the reaction CuO(iPr-amd)* → Cu(iPr-amd)* + O* on Cu(111), iPr-amd: N,N'-diisopropylacetamidinate by r2SCAN+rVV10//rev-vdW-DF2 (remark: this method puts whole depositions too far uphill) → energy of reaction with all species adsorbed separately 0.55 eV
CHCHCCHCHC* → CCHCHCCHC* + H* on Co(0001) by RPBE//rev-vdW-DF2 (remark: not checked against measurements) → energy of reaction with all species adsorbed separately 0.08 eV
bare TiSi2(001) in the C54 phase, reaction Ru(tmm)(CO)3 → Ru(tmm)(CO)2* + CO* (Ru(tmm)(CO)3 = tricarbonyl(trimethylenemethane)ruthenium) at a full inhibitor layer of acetylacetone (enol) (bound by Hacac → C5H7O2* + H*; 2.6 per nm²), 1.57 nm² supercell by optB88-vdW//r2SCAN+rVV10 (remark: not checked against measurements; other bonds change too; the inhibitors move aside, over an unknown barrier; the slab has a lower form) → adsorbed-product state energy with respect to the isolated reactants 1.53 eV
the reaction BO* → B* + O* on Al/Ni-terminated NiAl(110) by r2SCAN+rVV10//rev-vdW-DF2 (remark: not checked against measurements) → energy of reaction with all species adsorbed separately 0.60 eV
surface decomposition of SiCl2I* to SiCl2* + I* on the Si termination of TaSi2(10-12) by optB88-vdW//rev-vdW-DF2 (remark: not checked against measurements; the surface itself rearranges) → energy of reaction with all species adsorbed separately -0.37 eV
surface reaction CH3Br(a) → CH3(a) + Br(a) on the N termination of ε-TaN(10-11) by rev-vdW-DF2 (remark: not checked against measurements) → energy of reaction with all species adsorbed separately -2.39 eV
conversion of adsorbed Ti(NH2)I2 and adsorbed hydrogen into adsorbed Ti(NH2)I and adsorbed HI on N/Ti-terminated TiN(100) by r2SCAN+rVV10//rev-vdW-DF2 (remark: this method puts whole depositions too far uphill) → energy of reaction with all species adsorbed separately 2.14 eV
surface decomposition of COH* to CO* + H* on the Al termination of Al3Ta(110) by rev-vdW-DF2 (remark: not checked against measurements) → energy of reaction with all species adsorbed separately -0.53 eV
bare amorphous HfO2, ligand transfer O* + NbCl5 → O-NbCl4* + Cl*, which hands Cl to a top Hf atom (originally bonded to 5 O), 1.19 nm² cell by r2SCAN+rVV10 (remark: not checked against measurements; one patch of a glass that a learned potential made; the ligand ends on another atom) → reaction energy relative to the separated reactants, at the most favorable site found -3.88 eV
the reaction CCHCHCHC* → CHCHCHC* + C* on Ir(111) by RPBE//rev-vdW-DF2 (remark: not checked against measurements) → energy of reaction with all species adsorbed separately 0.73 eV
hydroxylated m-ZrO2(-111) surface (4.5 bridging OH/nm²), reaction O-H* + HfCpCl3 → O-HfCl3* + CpH (HfCpCl3 = trichloro(cyclopentadienyl)hafnium), 1.33 nm² supercell by optB88-vdW//r2SCAN+rVV10 (remark: not checked against measurements) → adsorbed-product state energy with respect to the isolated reactants -2.14 eV, energy of the separated products relative to the separated reactants -1.70 eV, energy of desorption of the volatile product 0.44 eV
Cu2O(100) with 5.6×10¹⁴ cm⁻² bridging OH (copper native oxide model), reaction MoCp2H2 → MoH(C5H5)2* + H* (MoCp2H2 = bis(cyclopentadienyl)dihydridomolybdenum), 1.43 nm² supercell by optB88-vdW//r2SCAN+rVV10 (remark: not checked against measurements) → ΔE, separated reactants → adsorbed products, annealed surface -0.92 eV
*CCHCH2CC + *O → *CCHCHCC + *OH on Ru(0001) by rev-vdW-DF2 (remark: not checked against measurements) → energy of reaction with all species adsorbed separately 0.54 eV
Al(CH3CH(CH3)O)Cl* → Al(CH3CH(CH3)O)* + Cl* on the Al-terminated γ-TiAl(110) surface by r2SCAN+rVV10//rev-vdW-DF2 (remark: this method puts whole depositions too far uphill; the slab's lower magnetic state isn't used) → energy of reaction with all species adsorbed separately 0.91 eV
hydrogen-passivated (2×1) reconstruction of the silicon (001) surface, outside the reaction site, reaction AsH2* + H* → AsH* + H2(g) (elimination from an adsorbed fragment; the group's H leaves with the other site's H) at the two atoms of one dimer (Ge-AsH2 and Ge-H), 2.36 nm² surface cell by rev-vdW-DF2//r2SCAN+rVV10 (remark: not checked against measurements; its electronic state is in doubt; the path's product lies well above the lowest) → reaction energy to the separated products 1.67 eV, energy required to desorb the gaseous product 0.06 eV
Si(100)-(2×1):H with one H per dimer atom, reaction RuCp2 → Ru(C5H5)* + C5H5* (with further changes of bonds, opening one of the surface's Si-Si bonds; RuCp2 = bis(cyclopentadienyl)ruthenium), 1.18 nm² supercell by r2SCAN+rVV10 (remark: not checked against measurements; other bonds change too) → adsorbed-product state energy with respect to the isolated reactants 1.61 eV
H-precovered AlN(0001), reaction Ga(CH3)3(g) + H* → Ga(CH3)2* + CH4(g) (exchange with a surface group; the molecule's C atom bonds to the surface group's H atom, and the rest of the molecule stays on the surface) at a surface Al atom, 3/4 ML H, 1.00 nm² supercell by r2SCAN+rVV10 (remark: not checked against measurements; other bonds change too; the product isn't quite the equation's) → overall reaction energy, from separated reactants to separated products -0.31 eV, reaction energy excluding product desorption (separated reactants to adsorbed products) -0.44 eV, energy required to desorb the gaseous product 0.14 eV
a-Si3N4 with 4.3 NH2/nm² and 4.3 NH/nm², reaction NH2* + OctSH → C8H17S* + NH3 (OctSH = 1-octanethiol), 2.33 nm² supercell by HSE06-D3(BJ)//r2SCAN+rVV10 (remark: not checked against measurements; its edge-sharing tetrahedra may be unusually reactive; one patch of a glass that a learned potential made; the slab has a lower form) → adsorbed-product state energy with respect to the isolated reactants -1.16 eV, energy of the separated products relative to the separated reactants -0.62 eV, energy of desorption of the volatile product 0.54 eV
CH4* → CH3* + H* on Mo(321) by optB88-vdW//rev-vdW-DF2 (remark: not checked against measurements) → energy of reaction with all species adsorbed separately -0.86 eV
(0001) facet of LaF3, ligand transfer F* + Si(CH3)4 → CH3* + SiF(CH3)3, which hands CH3 to a top La atom (originally bonded to 9 F), 1.33 nm² surface cell by rev-vdW-DF2//r2SCAN+rVV10 (remark: not checked against measurements; other bonds change too) → net reaction energy including product desorption, relative to the separated reactants 1.38 eV, E(adsorbed products) − E(separated reactants) 1.42 eV
amorphous Al2O3 surface with an OH density of 7.2 nm⁻², reaction O-[C4H12NSi]* + Mo(NtBu)2(NMe2)2 → O-Mo(NtBu)2(NMe2)* + [C4H12NSi]NMe2 (Mo(NtBu)2(NMe2)2 = bis(tert-butylimido)bis(dimethylamido)molybdenum) at a full inhibitor layer of bis(dimethylamino)dimethylsilane (bound by SiMe2(NMe2)2 + H* → SiC4H12N* + C2H7N; 1.8 per nm²), 1.11 nm² supercell by ωB97M-V//r2SCAN+rVV10 (remark: not checked against measurements; one patch of a glass that a learned potential made; the slab has a lower form) → adsorbed-product state energy with respect to the isolated reactants 2.40 eV
native oxide of molybdenum, modeled as amorphous MoO3 with 4.1 OH per nm², reaction O-H* + HfCp2Me2 → O-Hf(C5H5)Me2* + CpH (HfCp2Me2 = bis(cyclopentadienyl)dimethylhafnium), 1.46 nm² supercell by rev-vdW-DF2//r2SCAN+rVV10 (remark: not checked against measurements; one patch of a glass that a learned potential made) → energy of the separated products relative to the separated reactants -0.66 eV
H-loss step CH3CCHCCH2* → CH2CCHCCH2* + H* on the ScSi(010) slab (Sc/Si-terminated, bulk cell edges c < a < b) by optB88-vdW//rev-vdW-DF2 (remark: not checked against measurements) → energy of reaction with all species adsorbed separately 0.05 eV
surface step SiH(ads) → H(ads) + Si(ads) on NbSi2(10-12) with Si termination by RPBE//rev-vdW-DF2 (remark: not checked against measurements) → energy of reaction with all species adsorbed separately 0.01 eV